DFT results

Task: estimate the BLYP result for a neutral O vacancy (site 2 of 3) in Lu2Ge2O7 (C2/m) (33-atom cell).
Answer: calculated maximum gap around the Fermi energy 3.088 eV and calculated highest occupied to lowest unoccupied eigenvalue gap 3.088 eV

Q: What does HISS give for a neutral C-on-N antisite (next to 6 Ti) in Ti2Cr2CN3 (R-3m) (32-atom cell)?
A: The M_tot per cell is 20.3 Bohr magnetons and the maximum site-projected spin moment is 2.653 Bohr magnetons.

Q: What does N12 give for a neutral Hf-on-Ni antisite defect (Hf_Ni) in Ge2HfNi (P4/nmm) (32-atom supercell, elemental reference states) (remark: doubtful: it includes the strain energy of another functional's geometry)?
A: The energy of formation is 0.95 eV.

Task: estimate the hybrid DFT (HSE06) result for the (110) face of CuNiRhZn (F-43m) (8.2 Å thick film).
Answer: total magnetic moment per atom 0.25 Bohr magnetons per atom

Q: What does hybrid DFT (HSE06) give for KAuCl4 (potassium tetrachloroaurate) (P2_1/c)?
A: The calculated highest occupied to lowest unoccupied eigenvalue gap is 2.890 eV.

Task: estimate the DFT (r2SCAN) result for CaP2 (P21/m) (remark: doubtful: the cells may differ in a second way, such as a distortion that only some of them made, so their differences needn't come from the stated change).
Answer: bulk modulus B 59 GPa

Q: What does DFT (r2SCAN) give for the (010) face of HgMgS2 (Pmc2_1) (7.0 Å thick film)?
A: The surface energy is 0.24 J/m2.

Q: What does DFT (PBEsol) give for the (110) face of FeIrTi2 (Fm-3m) (4.3 Å thick film)?
A: The electron work function is 4.33 eV.

Q: What does DFT (PBEsol) give for the (100) surface of CdS (P42/mnm) (10.6 Å film)?
A: The surface energy is 0.29 J/m2.

Task: estimate the DFT (r2SCAN) result for the (100) face of CaGaGeRh2 (I4mm) (8.3 Å thick film).
Answer: electron work function 4.15 eV

Task: estimate the hybrid DFT (HSE06) result for the neutral O vacancy (Vac_O) (next to 1 V) in Mo2O10RuV (P4) (supercell size: 28 atoms) (remark: doubtful).
Answer: degree of spin polarisation around EF 79.27 % and M_tot per cell 4 Bohr magnetons

Task: estimate the BLYP result for HfTiZr7 (P-6m2).
Answer: DOS near EF (about ±0.4 eV) 1.136 states/eV per atom

Task: estimate the r2SCAN+D3(BJ) result for Sr2HgAsSb (Cmc21).
Answer: calculated bandgap energy 0.24 eV

Task: estimate the hybrid DFT (HSE06) result for a neutral Ti-on-Nb antisite defect (Ti_Nb) in Co3NbTi2 (Imma) (supercell size: 24 atoms).
Answer: DOS near EF (about ±0.4 eV) 0.408 states/eV per atom

Q: What does DFT (r2SCAN) give for the neutral La vacancy (V_La) in As4La2Ni3Pd (P-4m2) (supercell size: 30 atoms)?
A: The average displacement of first-nearest-neighbor atoms away from the defect site is -0.021 Å and the maximum change in position of a host atom is 0.074 Å.

Q: What does vdW-DF3-opt1 give for a neutral Ta-on-Ti antisite defect (Ta_Ti) in C3Ta2Ti (Pmmm) (supercell size: 48 atoms)?
A: The DOS near EF (about ±0.4 eV) is 0.320 states/eV per atom.